Calculated properties

Compound, System, Method, Remark, Result
fluorinated monoclinic HfO2(-111) surface with 18.3 F atoms per nm², "one impact of a neutral 15 eV Ar atom, incident along the normal, aimed at a point 0.1 Å from the middle of the widest gap between the top atoms, on a line that passes 1.73 Å from F 1.0 Å above the top and 1.85 Å from F 0.3 Å above the top, slab at 0 K", r2SCAN, "not checked against measurements; one trajectory, not a mean; too near zero to tell its sign", "total-energy difference, final state (relaxed slab, departed species at rest) minus initial state (undisturbed slab, free projectile) -0.01 eV"
(100)-oriented Si slab with a 2×1 reconstruction and every dimer atom singly terminated by Br, "one impact of a neutral 5 eV H atom, incident along the normal, aimed at a point 0.1 Å from the highest Si atom, on a line that passes 0.77 Å from Br 2.1 Å above the top and 0.10 Å from Si at the top, slab at 0 K", r2SCAN+rVV10 on r2SCAN geometries, "not checked against measurements; a longer run might end differently; one trajectory, not a mean", "lasting energy change (of the relaxed slab holding the H and whatever left it, at rest, over the untouched slab and the free projectile) -1.00 eV"